Computed values

Formula	Space group	System	Theory	Remark	Result
zinc-blende SiGe	#216	silver on the silicon site (Ag_Si), an ordered alloy, charge -2, spin 1/2, about C1 symmetry, nucleus: Ag with 4 Ge at 2.44 to 2.49 Å, part of the defect, 2.49 Å from the atom with the most spin	PBEsol on HSE06 geometries	-	net unpaired spin inside the atomic Voronoi polyhedron 0.130 electrons
amorphous In-Ga-Zn-O (In:Ga:Zn = 3:2:1)	-	In atom (bonded to 5 O; 2.64 Å from the defect) at interstitial H (charge -1; as a hydroxyl; nearest metals In at 2.6 Å, Ga at 2.6 Å, In at 2.6 Å, In at 2.6 Å and Ga at 2.9 Å)	LAK on r²SCAN geometries	such values missed their lab check, which had only other elements; a learned potential made the glass; it may ionize in a larger cell; metals trap two of the electrons, and in HSE06 such forms are almost never as stable as charge +1	¹¹⁵In NMR quadrupolar coupling parameter C_Q 171 MHz
Cu(111) (clean surface)	-	C atom (in C2H5; bonded to 2 H and C, and to 3 Cu of the surface) of the adsorbed product of the step ZnEt* → Zn* + Et* (earlier: ZnEt2 dissociates at its bond to Et), adsorbate coverage of 1.14 per nm²	PBEsol ΔSCF on r²SCAN+rVV10 geometries	its lab check passed, but had no case like this; the product may have lower forms	C 1s binding energy (referenced to the Fermi level, calibrated to one measured line) 283.85 eV
gaseous Y(NH2)(NMe2)2	-	name: amidobis(dimethylamido)yttrium	r²SCAN-D4//ωB97X-D3(BJ)	not checked against measurements	VIE 6.74 eV; IE_ad 6.65 eV; AEA 0.45 eV; vertical electron detachment energy of the anion 0.65 eV
unmodified iridium (111)	-	ordered monolayer of the carboxylic acid C12H24O2 (R-COOH → RCOO* + ½ H2, R = undecyl), 5.24 molecules/nm², 1 per cell	rev-vdW-DF2	not checked against measurements	bare-substrate work function 5.79 eV
amorphous indium-gallium oxide (2:1 In:Ga)	-	O atom (bonded to 2 In and 1 Ga; 2.98 Å from the defect) at interstitial H (charge -1; as H on metal; nearest metals Ga at 1.5 Å, In at 2.5 Å, Ga at 2.6 Å, Ga at 3.1 Å and In at 3.4 Å)	LAK on r²SCAN geometries	such values missed their lab check; a learned potential made the glass; usually not the lowest form at this charge; includes a lasting rearrangement of the glass	C_Q(¹⁷O) 4.69 MHz
perovskite-type SrHfO3 in which tin replaces 6 of the hafnium atoms in 8 formula units	-	single-domain crystal at 0 K modeled by one zero-stress SQS, strain held fixed, space group P-1, pseudocubic lattice constants a ≤ b ≤ c	LDA	the same calculation in r2SCAN+rVV10 missed its lab check	smallest eigenvalue of the static dielectric tensor 16.7; intermediate principal value of the static permittivity tensor 18.3; ε_static (largest eigenvalue) 18.9
amorphous NbN with one Nb atom replaced by Au	-	sample mean, one value per site	r²SCAN	not checked against measurements; a learned potential made the glass; some hops differ from the host atom's; only 1 site gave a value; sites were chosen for an easy hop of the host's atom	solute–vacancy binding energy for an adjacent Nb vacancy (positive = attraction) -0.02 eV; difference in vacancy-mediated diffusion activation energy from Nb self-diffusion, taken as barrier difference less vacancy binding energy -2.18 eV